First-principles data

GGA-PBEsol predicts that neutral N in an interstitial position (N_i) in hexagonal Bi1 C2 Ge1 Hf4 (space group P-6m2) (32 atoms per supercell, pure elements as reference) (remark: doubtful) has a defect formation enthalpy ΔHf of -0.76 eV. HSE predicts that a neutral Sb vacancy (site 6 of 7) in InGa5AlSb7 (space group Cm) (28-atom cell, from the pure elements) (remark: doubtful: it includes the strain energy of another functional's geometry) has a defect formation enthalpy ΔHf of 3.38 eV. GGA-PBEsol gives a neutral Cu-on-Zn antisite defect (CuZn) in monoclinic Cu2 O4 Zn1 (space group C2/c) (28 atoms per supercell, pure elements as reference) (remark: doubtful: it relaxed to a cell whose proportions differ from the given one's by over 8%) a defect formation enthalpy ΔHf of 1.90 eV. r²SCAN gives a neutral O vacancy (4-fold site) in RbFeS2O8 (space group P-3) (36-atom cell, from the pure elements) (remark: not the ground state) a defect formation enthalpy ΔHf of 2.70 eV. r²SCAN gives the neutral Ir vacancy (Vac_Ir) (next to 12 Ir) in cubic Ir7 V1 (space group Fm-3m) (Ir-rich limit, 32-atom supercell) a defect formation enthalpy ΔHf of 1.97 eV. PET-OMat-S (machine-learned potential) gives a neutral Mg vacancy in MgRuO4 (space group Pnc2) (24-atom cell, from the pure elements) a defect formation enthalpy ΔHf of 6.09 eV. HSE gives the neutral In vacancy (VIn) (site 3 of 8) in monoclinic Au5 In8 Sb2 (space group Cm) (45 atoms per supercell, pure elements as reference) (remark: doubtful: it includes the strain energy of another functional's geometry) a defect formation enthalpy ΔHf of 0.51 eV. PET-OMat-S (machine-learned potential) predicts that the neutral La vacancy (VLa) in tetragonal La2 Ni2 Sn1 (space group P4/mbm) (30 atoms per supercell, pure elements as reference) has a defect formation enthalpy ΔHf of 3.13 eV. PET-MAD-S 1.6 (machine-learned potential) gives a neutral native B interstitial (B_i) in orthorhombic uranium boron carbide (UBC) (space group Cmcm) (24 atoms per supercell, pure elements as reference) a defect formation enthalpy ΔHf of 1.51 eV. PET-OMat-S (machine-learned potential) gives the neutral Ge vacancy (VGe) (site 8 of 11) in orthorhombic Ge15 Sn1 (space group Amm2) (Sn-rich limit, 32-atom supercell) a defect formation enthalpy ΔHf of 2.37 eV. r²SCAN gives the neutral Se vacancy (VSe) in orthorhombic S1 Se2 Sr3 (space group Immm) (30 atoms per supercell, pure elements as reference) a defect formation enthalpy ΔHf of 5.16 eV. r2SCAN+SOC predicts that the neutral N vacancy (Vac_N) (site 3 of 4) in tetragonal N4 V3 W3 (space group P4mm) (40 atoms per supercell, pure elements as reference) (remark: doubtful: it includes the strain energy of another functional's geometry) has a defect formation enthalpy ΔHf of 0.57 eV. PET-OMat-S (machine-learned potential) predicts that a neutral Pd vacancy (site 1 of 4) in Ca2MnPd9 (space group P4/mmm) (24-atom cell, from the pure elements) has a defect formation enthalpy ΔHf of 1.24 eV. GGA-PBEsol predicts that a neutral Ge-on-C antisite in SnGe7C2 (space group I-4m2) (50-atom cell, from the pure elements) has a defect formation enthalpy ΔHf of -2.65 eV. r²SCAN predicts that the neutral Cd vacancy (VCd) (site 5 of 6) in monoclinic Cd6 S1 Se3 Te2 (space group Pm) (24 atoms per supercell, pure elements as reference) has a defect formation enthalpy ΔHf of 3.44 eV. SevenNet-0 (machine-learned potential) predicts that a neutral Ga vacancy (site 2 of 2) in VFe4Ga3 (space group I4/mmm) (32-atom cell, from the pure elements) has a defect formation enthalpy ΔHf of 1.79 eV.